DFT results

alpha-quartz SiO2, point defect Na_i, total magnetic moment 0 μB for q = +1 and 1 μB for q = 0
functional: DD-r2SCAN
remark: one charge is never the lowest (negative U); such values missed their lab check
ΔE_rel at q = +1, initial geometry q = 0: 3.62 eV

single gas-phase pair of neutral Ge and Cs atoms, lowest-energy state found, with respect to the isolated atoms
functional: scalar-relativistic ωB97M-V
remark: not checked against measurements
interaction energy at a separation of 0.7 Å: 846.2 eV
interaction energy at a separation of 0.8 Å: 514.4 eV
interaction energy at a separation of 0.9 Å: 318.6 eV
interaction energy at a separation of 1 Å: 205.0 eV
interaction energy at a separation of 1.1 Å: 136.8 eV
interaction energy at a separation of 1.2 Å: 93.51 eV

Si in Fd-3m, Cu interstitial at the 30° Shockley partial dislocation, Burgers vector 1/6⟨112⟩, line along ⟨110⟩, glide plane (111), core structure: glide set, with its core atoms paired along the line, one defect per 15.4 Å of line
functional: HSE06 on r2SCAN geometries
remark: not checked against measurements
most stable charge state at the dislocation core with the Fermi level at mid-gap: 1 e
thermodynamically stable defect charge state in bulk, midgap Fermi level: 1 e
charge transition level ε(+1/-1) at the dislocation core, relative to the bulk VBM: 0.94 eV
+1/0 charge-state transition energy in the bulk crystal, away from the dislocation, referenced to the bulk valence band edge: 1.05 eV

hydroxylated MgO(111) whose bridging OH density is 13.1 nm⁻², reaction OH* + aniline → NHPh* + H2O (surface group's replacement), 0.91 nm² supercell
functional: RPBE//r2SCAN+rVV10
remark: not checked against measurements; the product isn't quite the equation's
reaction energy from separated reactants to separated products: 1.57 eV
product-complex energy relative to the separated reactants (products adsorbed, not yet desorbed): 2.29 eV

Ge-I, point defect Ir_Ge
functional: HSE06
remark: a further charge may be stable; this method missed its lab check
max. stable charge state q: 1 e
minimum stable charge state: -1 e

corundum-type Ga2O3, point defect W_Ga
functional: DD-RSH-CAM
minimum W–O interatomic distance in charge state 0: 2.07 angstrom
W displacement from the ideal lattice site, charge state 0: 0.06 angstrom

Hf0.5Zr0.5O2 in the tetragonal P42/nmc structure with Nd replacing 18.8% of the cations, charge-balanced by vacancies on 4.69% of the O sites, zero pressure, one Hf13Zr13Nd6O61 SQS
functional: r2SCAN+rVV10
remark: the tetragonal cell is distorted, and is tetragonal only on average; nearer to cubic than to tetragonal
CN_eff(Nd): 7.4
mean interatomic distance from Nd to its bonded neighbors: 2.406 angstrom
CN_eff(Hf): 6.6
mean interatomic distance from Hf to its bonded neighbors: 2.129 angstrom
CN_eff(Zr): 6.6
mean interatomic distance from Zr to its bonded neighbors: 2.153 angstrom

pristine Cu(111), F atom (bonded to C; one of 4 alike) of intact adsorbed C2F4, θ = 1.14 nm⁻²
functional: PBEsol ΔSCF on r2SCAN+rVV10 geometries
remark: not checked against measurements
ΔE_B(F 1s) relative to C-bonded F in C2F4 gas with the surface's pre-adsorption work function added: -4.30 eV

interstitial H near the interface of amorphous Al2O3 on β-Ga2O3(-201), d = 5.3 Å from interface 1 into a-Al2O3, bonding: 1 O (q = +1), 2 Al (q = -1)
functional: HISS
remark: one site in one model; the same calculation in HSE06 missed its lab check
effective correlation energy U (negative for negative-U behavior), charge state 0: -4.12 eV

an adlayer of atomic N on Hf/N-terminated HfN(100), 1.03 nm² cell
functional: optB88-vdW//rev-vdW-DF2
remark: not checked against measurements; the surface itself rearranges; the program warned about an electronic state; may be far too high, as forms that rebuild the surface were set aside
mean formation energy per adsorbate at 5.8 per nm², against N2(g): 0.32 eV
mean formation energy per adsorbate at 7.8 per nm², against N2(g): 0.39 eV
mean formation energy per adsorbate at 9.7 per nm², against N2(g): 0.42 eV

reaction Co(acac)3(g) + 2 SiH4(g) → CoSi2(s) + 6 C2H4(g) + 3 CO2(g) + 5/2 H2(g), acac: acetylacetonate
functional: ωB97M(2) with measured sublimation enthalpies and rev-vdW-DF2's formation energy of the solid
remark: the same calculation in ωB97M-V missed its lab check
ΔH_r at 298 K: 2.05 eV

baddeleyite-type HfO2, point defect Ni_Hf, charge +1, spin 1/2, about C1 symmetry, nucleus: Ni with 6 O at 1.84 to 2.06 Å, part of the defect, 1.95 Å from the atom with the most spin
functional: DD-PBE0 on HSE06 geometries
remark: transition-metal guests' couplings missed their lab check; a lower, rearranged state exists; the ground state is unsure; the orbital term is left out, and may be large
b(⁶¹Ni) (A∥ = a_iso + 2b): -1.19 MHz

atomic I adsorbed on Al-terminated θ-CuAl2(001)
functional: detailed balance with unit sticking on optB88-vdW//rev-vdW-DF2
remark: the same calculation in rev-vdW-DF2 missed its lab check on binding energies
log₁₀ of the desorption rate coefficient in s⁻¹ at 200 °C: -15.9
log₁₀ of the desorption rate coefficient in s⁻¹ at 300 °C: -10.7
log₁₀ of the desorption rate coefficient in s⁻¹ at 400 °C: -7.1

Ti-site-substituted SrTiO3 in the perovskite structure (1 Zr per 4 f.u.), (001) epi layer, fully strained to SrVO3, sp. gr. P4
functional: r2SCAN+rVV10
remark: not checked against measurements; for one orientation of the dopants
O contribution to the valence band maximum: 0.96
Ti contribution to the conduction band minimum: 0.96

cleavage of the Si–Br bond in Si(SiH3)3–Br (a cluster model of halogen-etched silicon) by HF in aqueous solution, 3 additional explicit water molecules, 1 M etchant, associative mechanism
functional: ωB97M-V/C-PCM//B3LYP-D4
remark: this method missed its lab check; no saddle was found, so a constrained structure stands in for it
Gibbs energy of the Si–Br cleavage transition state (TS2) at 25 °C measured from the reactants at infinite separation: 37.0 kJ mol⁻¹

a-In–Ga–Zn–O with cation ratio In:Ga:Zn = 1:1:4, Zn atom (bonded to 4 O; 2.99 Å from the defect) at an O vacancy (charge 0; the missing O was bonded to 2 In and 2 Zn; nearest metals In at 1.8 Å, In at 2.2 Å, Zn at 2.4 Å, Zn at 3.0 Å and Zn at 3.4 Å)
functional: HSE06 on r2SCAN geometries
remark: such values missed their lab check; a learned potential made the glass; it may ionize in a larger cell
⁶⁷Zn NQCC (C_Q): -24.1 MHz

amorphous Si3N4 surface with 4.3 NH2 nm⁻² and 4.3 NH nm⁻², reaction Ru(tmm)(CO)3 → Ru(tmm)(CO)2* + CO (Ru(tmm)(CO)3 = tricarbonyl(trimethylenemethane)ruthenium) at a full inhibitor layer of acetic acid (bound by AcOH + NH2* → C2H3O2* + NH3; 4.3 per nm²), less one molecule per cell,, surface cell area 1.16 nm²
functional: optB88-vdW//r2SCAN+rVV10
remark: not checked against measurements; its edge-sharing tetrahedra may be unusually reactive; one patch of a glass that a learned potential made; the slab has a lower form
apparent activation energy relative to the separated reactants: 0.77 eV
activation energy from the adsorbed state: 1.60 eV
ΔE_TS, inhibited minus uninhibited surface, each at its best site: 0.06 eV
reaction energy from the separated reactants to the adsorbed products: 0.36 eV
reaction energy from the separated reactants to the separated products: 0.58 eV

O⁻ formation from gaseous MoOClI by electron-induced ion-pair dissociation, leaving MoClI⁺
functional: PBE0-D3(BJ)//ωB97X-D3(BJ)
remark: not checked against measurements
thermodynamic threshold energy at 0 K: 13.39 eV

amorphous InGaZnO4 generated with a cooling rate of 270 K/ps, Zn atom (bonded to 5 O; 3.71 Å from the defect) at an O vacancy (charge +2; the missing O was bonded to 1 In, 1 Ga and 1 Zn; nearest metals Ga at 1.7 Å, Zn at 2.4 Å, In at 2.9 Å, Zn at 3.1 Å and In at 3.6 Å)
functional: r²SCAN
remark: not checked against measurements; a learned potential made the glass; the structure isn't a minimum in HSE06; without the cell's charged background, about 0.2 eV higher per unit of positive charge; with the core hole its sign may differ
ΔE_B(Zn 1s, initial state) with respect to the pristine-film Zn average: 0.29 eV
Zn 1s binding energy shift in the initial-state approximation, relative to the same atom without the defect: 0.24 eV

4H-SiC, point defect In_C, 4H phase, 1×10²⁰ cm⁻³ defects on C h sites, charge state -1, without free-carrier scattering, orientationally averaged
functional: PBEsol (partly with r2SCAN force constants) + T-matrix and Boltzmann transport
remark: the same calculation in r2SCAN missed its lab check on dopants that give free carriers; the defect's scattering is probably a little low; from a small supercell, whose images affect the defect strongly
lattice thermal conductivity κ_L at 300 K including only the force-constant perturbation of the defect: 217 W m-1 K-1

fluorinated silicate glass (SiOF) containing 7 at.% F (Si36F8O68 cell), reaction Si-O + HCl → Si-Cl + H-O of one molecule with one Si-O bond, on average for 3 bonds taken as representative
functional: rev-vdW-DF2 on r2SCAN+rVV10 geometries
remark: the same calculation in r2SCAN+rVV10 missed its lab check on reaction energies; the glass is a bond-switching model; at some sites the attacked bond doesn't fully break
energy of reaction from the separated gas molecule and glass, negative when energetically favored: 0.87 eV

the gas-phase dissociative ionization e⁻ + RuCp(dmpd) → RuCp⁺ + dmpd + 2 e⁻, dmpd: 2,4-dimethylpentadienyl
functional: r2SCAN-D4//ωB97X-D3(BJ)
remark: not checked against measurements
thermodynamic threshold energy at 0 K: 10.82 eV

Al(CH3)3Cl(ads) → Al(CH3)2Cl(ads) + CH3(ads) on Rh(111)
functional: RPBE//rev-vdW-DF2
remark: a pose with a barely broken bond is lower; an earlier saddle may be higher
E_a from the adsorbed reactant: 0.12 eV

NiAl (110) surface, bare before adsorption, with 13.0 × 10¹⁴ I atoms/cm² adsorbed, 0.92 nm² supercell
functional: r2SCAN+rVV10
remark: a rebuilt layer, which a real surface needn't reach
mean Bader charge (added I bonded to 1 Al and 1 Ni): -0.58 e
mean I-Ni bond length (added I bonded to 1 Al and 1 Ni): 2.672 Å
mean I-Al bond length (added I bonded to 1 Al and 1 Ni): 2.619 Å